Simulation summary

Within MS-B86bl, orthorhombic V$_2$Mn$_3$Al (Cmmm, #65) (remark: doubtful) is found to have a density of states N(E) averaged over approximately E$_F$ ± 0.2 eV of 0.399 states/eV per atom, a spin polarization P close to the Fermi level of 66.60 % and a maximum local spin moment of 2.927 μB. trigonal MgZnSi$_2$O$_6$ (P3m1, #156) was studied in MACE-MPA-0 (machine-learned potential), where its wavenumber of the lowest-lying optical phonon at the Brillouin zone centre (negative if imaginary) equals 84.47 cm⁻¹. Within MN15-L, Ac4SiGeI4 (P2/m) (+2.4% biaxial strain in the (001) plane) is found to have a calculated minimum vertical band gap of 0.598 eV. rhombohedral boron monoselenide (R-3m, #166) (at 4 GPa) was studied in TASK, where its m$_h$* (harmonic average over directions) equals 0.429 m_e. Within HSE06, Tl2AuI3Br2 (P-1) is found to have a calculated electronic band gap of 0.96 eV. trigonal SnGe$_4$Si$_7$ (P3m1, #156) ((0001) in-plane biaxial strain of -1.5%) was studied in r²SCAN, where its volume equals 21.5 Å^3/atom. Within HSE06, chalcopyrite magnesium germanium diphosphide is found to have a calculated minimum vertical band gap of 2.127 eV, a m$_h$* (harmonic average over directions) of 0.305 m_e and a median energy of optical transitions of 5.393 eV. Experimentally, MgGeP2 (sphalerite, F-43m) has a band gap of 2.0 eV. Within vdW-DF-C09, LaAg3AuSi2 (Amm2) (remark: doubtful: it includes the strain energy of another functional's geometry) is found to have a formation energy from the elements of -0.40 eV/atom. Within MACE-MPA-0 (machine-learned potential), orthorhombic TiTaW$_3$ (Fmm2, #42) is found to have a VRH shear modulus G of 85.68 GPa, a Young's modulus E in the Hill approximation of 230.3 GPa, a VRH Poisson's ratio of 0.344, a longitudinal wave velocity of the polycrystalline aggregate of 4.789 km s⁻¹, a shear sound speed (polycrystalline) of 2.337 km s⁻¹ and a Θ$_D$ (elastic) of 306.9 K. KRb₂Ag₃O₆ (#12) (C2/m ordering, 33% unlike pairs) was studied in PBEsol, where its volume equals 16.6 Å^3/atom. Within PBEsol, Cu3Pt3NiSn (Amm2) is found to have a volume of 13.8 Å^3/atom. Within PBEsol, Bi3SbV4O16 (P2) (-1.6% biaxial strain in the (100) plane) is found to have a ΔE vs. the undeformed cell of 3.199 meV per atom and an average in-plane normal stress (+ tensile, − compressive) of -2.220 GPa. cubic HfTiIr$_6$ (Fm-3m, #225) was studied in PBEsol, where its calculated electronic band gap equals 0.00 eV. monoclinic CsPH (C2/m, #12) (in the CsAsH lattice) was studied in PBEsol+D3(BJ), where its calculated minimum vertical band gap equals 0.809 eV. tetragonal YAlO$_2$S (P4mm, #99) ((001) in-plane biaxial strain of -3.6%) was studied in PBE0, where its energy at which optical absorption first reaches 10 per micrometre equals 6.110 eV, its optical reflectivity at a wavelength of 589 nm equals 11.66 %, its refractive index at 589 nm equals 2.037, its extinction coefficient κ (λ = 589 nm) equals 0.000, its refractive index at 193 nm equals 2.660 and its extinction coefficient κ (λ = 193 nm) equals 0.405. trigonal Ir$_5$Ni$_2$Si$_2$Ge$_2$ (P3m1, #156) was studied in PBEsol, where its density of states N(E) averaged over approximately E$_F$ ± 0.4 eV equals 0.713 states/eV per atom.